Simulation summary

rev-vdW-DF2 gives Fe substituting for Mo (next to 5 S and 1 Se) in WMoS3Se in Cm (1 in 4) a net spin magnetization integrated over the cell of 2.003 μ_B and a largest atomic spin magnetic moment of 1.737 μ_B.
r²SCAN+D3(BJ) gives Se substituting for Cl in α-BeCl2 in Ibam (5% Se) a net spin magnetization integrated over the cell of 1 μ_B and a largest atomic spin magnetic moment of 0.536 μ_B.
DFT (PBE) gives a neutral Te-site vacancy (V_Te) in Li2GeTeO6 in R3 (40-atom cell) a net spin magnetization integrated over the cell of 6.002 μ_B and a largest atomic spin magnetic moment of 0.628 μ_B.
DFT-LDA gives substitutional C on the N site (C_N) (next to 4 Al) in ordered In0.5Al0.5N in P3m1 (25% C) (remark: doubtful) a net spin magnetization integrated over the cell of 0.173 μ_B and a largest atomic spin magnetic moment of 0.146 μ_B.
DFT (PBEsol) gives a neutral B-site vacancy (V_B) in zincblende boron phosphide (54-atom cell) (remark: doubtful) a net spin magnetization integrated over the cell of 0.000 μ_B and a largest atomic spin magnetic moment of 0.000 μ_B.
HSE06 hybrid DFT predicts that a neutral Te-on-Ge antisite defect (Te_Ge) in rhombohedral germanium telluride (32-atom cell) has a net spin magnetization integrated over the cell of 2 μ_B and a largest atomic spin magnetic moment of 0.517 μ_B.
DFT (PBE) gives substitutional Sc on the Sn site (Sc_Sn) in vacancy-ordered double perovskite cesium hexachlorostannate in Fm-3m (1 in 4) a net spin magnetization integrated over the cell of 1 μ_B and a largest atomic spin magnetic moment of 0.107 μ_B.
rev-vdW-DF2 predicts that substitutional Si on the Bi site (Si_Bi) in bismuth bromide in C2/m (1 in 8) has a net spin magnetization integrated over the cell of 0.999 μ_B and a largest atomic spin magnetic moment of 0.245 μ_B.
HSE03 predicts that substitutional Sb on the Se site (Sb_Se) in 1T-hafnium diselenide in P-3m1 (1 in 18) has a net spin magnetization integrated over the cell of 1 μ_B and a largest atomic spin magnetic moment of 0.264 μ_B.
r²SCAN+D3(BJ) predicts that substitutional As on the Se site (As_Se) in PtSnS3Se in P3m1 (under -0.8% of biaxial strain in the (0001) plane (on the ordered crystal's own axes), 1 in 4) (remark: doubtful: the moment doesn't fit the electron count, so bands are partly filled on this k-mesh) has a net spin magnetization integrated over the cell of 0.778 μ_B and a largest atomic spin magnetic moment of 0.227 μ_B.
PW91 predicts that Sb substituting for Si (site 1 of 2) in GeSi2N4 in P21/m (25% Sb) (remark: doubtful: the moment doesn't fit the electron count, so bands are partly filled on this k-mesh) has a net spin magnetization integrated over the cell of 0.750 μ_B and a largest atomic spin magnetic moment of 0.206 μ_B.
r²SCAN+rVV10 gives a neutral O-site vacancy (v_O) (3-fold site) in manganese pyrovanadate in C2/m (33-atom cell) a net spin magnetization integrated over the cell of 32 μ_B and a largest atomic spin magnetic moment of 3.873 μ_B.